[transition-state theory on optB88-vdW//r²SCAN+rVV10] methylated a-SiO2 slab modeling SiOCH, bearing 2.8 Si-CH3 groups and 1.4 OH groups per nm², reaction C2H3O2* + HCl → AcOH + Cl* at a full inhibitor layer of acetic acid (bound by AcOH + OH* → C2H3O2* + H2O; 0.7 per nm²), surface cell area 1.45 nm², p = 10 Pa (remark: r2SCAN+rVV10 missed its lab check on layers' densities and losses; a higher saddle may lie on the way; one patch of a glass that a learned potential made; the saddle covers only part of the step; the slab may have a lower form): Arrhenius activation energy for reaction from the adsorbed state (250 °C) = 0.74 eV, log10 of the forward rate constant from the adsorbed state (s⁻¹) at 250 °C = 3.4, log kb (base 10, backward reaction, s⁻¹) at 250 °C = 4.6, log10 of the reaction probability per impingement at T = 250 °C = -8.0
[transition-state theory on rev-vdW-DF2//r²SCAN+rVV10] clean (100) surface of TiN, reaction Mo(CO)6 → Mo(CO)5* + CO* at a full inhibitor layer of thiophene (bound by thiophene → C4H3S* + ½ H2; 3.9 per nm²), less one molecule per cell,, surface cell area 1.78 nm², p = 10 Pa (remark: not checked against measurements; the inhibitors move aside, over an unknown barrier; with estimated vibrations): Arrhenius activation energy for reaction from the adsorbed state (250 °C) = 1.11 eV, log10 of the forward rate constant from the adsorbed state (s⁻¹) at 250 °C = 2.3, log10(forward TOF / s⁻¹) at 250 °C, without the back reaction = -4.9
[transition-state theory on r²SCAN+rVV10] bare Ru(0001) surface, reaction Ru(EtCp)2 → C14H17Ru* + H* (by C-H scission; Ru(EtCp)2 = bis(ethylcyclopentadienyl)ruthenium) at a full inhibitor layer of 1,3-diisopropylimidazol-2-ylidene (bound by IiPr → C9H15N2* + ½ H2; 1.9 per nm²), less one molecule per cell,, surface cell area 1.57 nm², p = 10 Pa (remark: not checked against measurements; with estimated vibrations): Arrhenius activation energy for reaction from the adsorbed state (250 °C) = 0.05 eV, log10 of the prefactor of the reaction from the adsorbed state in s⁻¹ at 250 °C = 13.1, log10 of the forward rate constant from the adsorbed state (s⁻¹) at 250 °C = 12.6, log kb (base 10, backward reaction, s⁻¹) at 250 °C = 3.8, log10 of the reaction probability per impingement at T = 250 °C = 0.0
[transition-state theory on r²SCAN+rVV10] bare Cu(100) surface, reaction Hf(NMe2)4 → C8H23HfN4* + H* (by C-H scission; Hf(NMe2)4 = tetrakis(dimethylamido)hafnium) at a full inhibitor layer of aniline (bound by aniline → C6H6N* + ½ H2; 3.9 per nm²), surface cell area 1.01 nm², p = 10 Pa (remark: not checked against measurements; with estimated vibrations): Arrhenius activation energy for reaction from the adsorbed state (250 °C) = 1.83 eV, log10 of the prefactor of the reaction from the adsorbed state in s⁻¹ at 250 °C = 9.9, log10 of the forward rate constant from the adsorbed state (s⁻¹) at 250 °C = -7.7, log kb (base 10, backward reaction, s⁻¹) at 250 °C = 4.8, log10 of the reaction probability per impingement at T = 250 °C = -20.2